Simulation summary

NbCu2 (space group No. 139) by MS2 → calculated E_gap 0.00 eV
NbCoCu4 (space group No. 216), ε_biax = +3% in the (001) plane, all other strains zero by r2SCAN+rVV10 → strain energy 28.93 meV per atom, half-trace of the in-plane stress tensor (compression negative) 11.78 GPa
HfZrW4Mo2C6 (space group No. 6) by DFT-r2SCAN → theoretical density 12.77 g/cm3, average nearest-neighbour interatomic distance 2.162 Å, unit cell dimension a 5.318 Å, b lattice parameter 3.069 Å, lattice parameter c 10.27 Å, β angle of the conventional unit cell 99.97 degrees
potassium hexafluoropalladate(IV) (K2PdF6) (space group No. 225) by DFT-PBEsol → ν_H 0.290, longitudinal wave velocity of the polycrystalline aggregate 3.075 km/s, v_t (polycrystal) 1.673 km/s, θ_D from the mean sound velocity 222.7 K
UAs (space group Fm-3m) by DFT-PBEsol → theoretical density 11.31 g/cm3, average nearest-neighbour interatomic distance 2.843 Å, unit cell dimension a 5.685 Å, smallest separation between any uranium atom and another atom 2.843 Å [expt.: density = 10.77 g/cm³ (face-centred cubic), a = 5.779 Å (face-centred cubic)]
LiHg2InSe2S2 (space group No. 81), +1% equibiaxial strain in (001) by DFT-r2SCAN → lattice strain Δd/d_0 of the (001) planes -1.393 %
HfTi2Pd4Sb4 (space group No. 40) by HSE12 → calculated minimum vertical band gap 1.111 eV
ZrGe5N8 (space group No. 82) by PET-MAD-S 1.6 (machine-learned potential) → mean atomic volume 12.0 A^3/atom